crystal, space group, case, method, mean radial displacement of the defect's first coordination shell (positive outward) [Å], maximum atomic displacement in the host lattice [Å]
Zn4CdMg3O8, No. 6, "neutral Mg monovacancy (V_Mg) (site 2 of 3), simulation box of 32 atoms", PBE, 0.323, 0.514
LiBO2, No. 122, "neutral O monovacancy (V_O), simulation box of 32 atoms", PBEsol, -0.142, 0.167
2H delafossite GaCuO2, -, "neutral antisite Ga on the Cu sublattice (Ga_Cu), simulation box of 32 atoms", PBEsol, 0.091, 0.096
Sn4Se5S3, No. 8, "neutral antisite Se on the Sn sublattice (Se_Sn) (next to 3 S and 3 Se), simulation box of 24 atoms", r2SCAN, -0.018, 0.050
Ga2ZrScGe2, No. 38, "neutral Sc monovacancy (V_Sc), simulation box of 36 atoms", r2SCAN, -0.104, 0.167
CuAl7, R-3m, "neutral Al-on-Cu antisite, 32-atom cell", PBE, 0.045, 0.098
Na6GeSe, No. 187, "neutral Na monovacancy (V_Na) (9-fold site), simulation box of 24 atoms", PBEsol, -0.373, 0.608
GaInN2, No. 156, "neutral N monovacancy (V_N) (site 3 of 6), simulation box of 36 atoms", PBE, -0.083, 0.148
H4NF, No. 186, "neutral H monovacancy (V_H) (site 1 of 2), simulation box of 36 atoms", r2SCAN, 0.106, 0.238
BiSI, No. 62, "neutral S monovacancy (V_S), simulation box of 24 atoms", PBE, -0.134, 0.493
PdHfSi, No. 62, "neutral antisite Pd on the Hf sublattice (Pd_Hf), simulation box of 24 atoms", PBE, -0.018, 0.080
NbAs2, No. 139, "neutral antisite As on the Nb sublattice (As_Nb), simulation box of 27 atoms", PBE+D3(BJ), 0.059, 0.195